MgIn2Te4 in I-4 | r2SCAN+rVV10 | vibrational contribution to the free energy at 50 K 21 meV/atom | vibrational contribution to the free energy at 100 K 13 meV/atom | vibrational contribution to the free energy at 200 K -15 meV/atom | vibrational contribution to the free energy at 298 K -55 meV/atom | vibrational contribution to the free energy at 600 K -222 meV/atom | vibrational contribution to the free energy at 1000 K -503 meV/atom
Ag3F8 in P2_1/c, no. 14 | r²SCAN | vibrational contribution to the free energy at 50 K 47 meV/atom | vibrational contribution to the free energy at 100 K 44 meV/atom | vibrational contribution to the free energy at 200 K 29 meV/atom | vibrational contribution to the free energy at 298 K 4 meV/atom | vibrational contribution to the free energy at 600 K -110 meV/atom | vibrational contribution to the free energy at 1000 K -319 meV/atom
CuAl5Te8 in C2 | r2SCAN+rVV10 | vibrational contribution to the free energy at 50 K 30 meV/atom | vibrational contribution to the free energy at 100 K 25 meV/atom | vibrational contribution to the free energy at 200 K 2 meV/atom | vibrational contribution to the free energy at 298 K -32 meV/atom | vibrational contribution to the free energy at 600 K -177 meV/atom | vibrational contribution to the free energy at 1000 K -428 meV/atom
AlVO4 in P-1 | r²SCAN | vibrational contribution to the free energy at 50 K 85 meV/atom | vibrational contribution to the free energy at 100 K 84 meV/atom | vibrational contribution to the free energy at 200 K 78 meV/atom | vibrational contribution to the free energy at 298 K 66 meV/atom | vibrational contribution to the free energy at 600 K -4 meV/atom | vibrational contribution to the free energy at 1000 K -149 meV/atom